DFT results

| compound | space group | method | d ln M/d ln V | inverse volume compressibility [GPa] |
|---|---|---|---|---|
| MgZr6O12 | #148 | DFT-r2SCAN | 0.76 | 199 |
| SrCuMnTe3 | #11 | r²SCAN+rVV10 | 0.20 | 36.0 |
| VNiPd6 | #123 | DFT-r2SCAN | 1.48 | 181 |
| CeAu2In | #225 | DFT-r2SCAN | 0.75 | 84.6 |
| FeRuIrGa | #216 | DFT-r2SCAN | 0.33 | 247 |
| Zr5TiIn3 | #193 | DFT-r2SCAN | 1.43 | 102 |
| V2RhIr | #38 | DFT-r2SCAN | 19.4 | 250 |
| LaFeGa6 | #123 | DFT-r2SCAN | 0.97 | 82.7 |
| MnV2Te4 | #12 | DFT-r2SCAN | 0.28 | 52.4 |
| EuAuP | #194 | DFT-r2SCAN | 0.02 | 73.6 |
| Ca2FeAlPO3 | P4/nmm | DFT-r2SCAN | 2.23 | 108 |
| Ti4Cu2In5 | #10 | DFT-r2SCAN | 2.92 | 99.0 |
| MnPtSe4 | #12 | r²SCAN+rVV10 | 0.02 | 24.8 |
| Cu3MgFe4O12 | #204 | r²SCAN+U | 0.20 | 202 |
| Co2NbIn | #225 | DFT-r2SCAN | 1.45 | 181 |
| La9AlSn2 | #123 | DFT-r2SCAN | 10.1 | 42.0 |
| MnMo6Te6 | #12 | r²SCAN+rVV10 | 0.05 | 28.9 |
| Zr2Co2Zn | #71 | DFT-r2SCAN | 2.63 | 140 |
| Mg2FePt5 | #55 | DFT-r2SCAN | 0.40 | 186 |
| Ti3TaCo4 | #166 | DFT-r2SCAN | 1.74 | 176 |
| CuAl2Cr3S8 | R3m | DFT-r2SCAN | 0.41 | 98.2 |
| HfMnGe | #129 | DFT-r2SCAN | 2.20 | 83.9 |
| Y3MgZn2 | P4/mmm | DFT-r2SCAN | -1.50 | 54.9 |
| MgGa2V3O8 | C2/m | r²SCAN+U | 0.24 | 200 |